Computed values

[optB88-vdW] fcc elemental silver, +1.5% biaxial strain in the (111) plane: resistivity–mean free path product in the basal plane = 8.826 10⁻¹⁶ Ω m², out-of-plane (c-axis) ρλ product = 8.594 10⁻¹⁶ Ω m², E_strain = 3.969 meV per atom, mean in-plane normal stress in the tension-positive convention = 2.294 GPa
[PBEsol] PtPdSi (space group P4/nmm, tetragonal): resistivity–mean free path product in the basal plane = 29.93 10⁻¹⁶ Ω m², out-of-plane (c-axis) ρλ product = 44.61 10⁻¹⁶ Ω m², νH = 0.388, isotropic aggregate VP = 4.732 km/s, S-wave velocity of the polycrystalline material = 2.024 km/s, Debye temperature ΘD from the average sound velocity = 280.3 K
[r²SCAN+D3(BJ)] metallic rhodium (space group R-3m, rhombohedral): resistivity–mean free path product in the basal plane = 3.982 10⁻¹⁶ Ω m², out-of-plane (c-axis) ρλ product = 4.331 10⁻¹⁶ Ω m²
[PBEsol] Sc2SbSe (space group R3m, rhombohedral), on the lattice of Sc2SbTe: resistivity–mean free path product in the basal plane = 15.71 10⁻¹⁶ Ω m², out-of-plane (c-axis) ρλ product = 40.86 10⁻¹⁶ Ω m²